Q: What does DFT (PBEsol) give for scheelite-type silver(I) perrhenate?
A: The theoretical largest E$_g$ near the Fermi energy is 2.090 eV and the theoretical energy gap between occupied and unoccupied states is 2.090 eV.

Task: estimate the DFT (PBE) result for a (001)-oriented surface of tetragonal PtPd$_2$ in I4/mmm (11.9 Å slab).
Answer: theoretical bandgap 0.00 eV

Task: estimate the DFT (PBE) result for P substituting for As (site 5 of 5) in Ga3Al2As5 in Cm (1 in 15) (remark: doubtful: it includes the strain energy of another functional's geometry).
Answer: substitution energy -0.20 eV

Task: estimate the DFT (PBE) result for a neutral vacancy on the aluminum sublattice (6-fold site) in trigonal Pt$_2$Al$_3$ in P$\bar{3}$m1 (30-site supercell).
Answer: electronic DOS in a window of about ±0.4 eV centered on the Fermi energy 0.232 states/eV per atom

Task: estimate the PET-OMat-S+D3(BJ) (machine-learned potential) result for a nanosheet of monoclinic BiSbSeTe$_2$ in P2/m (2-layer).
Answer: cleavage energy 0.40 J/m²

Q: What does DFT-LDA give for the (001) surface of Fe2Si in I4/mmm (13.2 Å film)?
A: The net magnetization is 0.94 μB/atom.

Task: estimate the DFT (PBE) result for a (111)-oriented surface of cubic cesium hexaiodostannate(IV) (Cs$_2$SnI$_6$) in Fm$\bar{3}$m (13.9 Å slab).
Answer: surface energy σ 0.04 J/m²

Task: estimate the vdW-DF-cx result for a (001)-oriented surface of scheelite-type zirconium orthogermanate (10.5 Å slab) (remark: doubtful: it includes the strain energy of another functional's geometry).
Answer: surface energy σ 1.37 J/m²